* LaPtSn3 in I4mm: r2SCAN min. optical phonon freq. at Γ (imag. as negative) 49.75 1/cm
* HfZr3Cl8 in No. 160: rVV10 min. optical phonon freq. at Γ (imag. as negative) 118.8 1/cm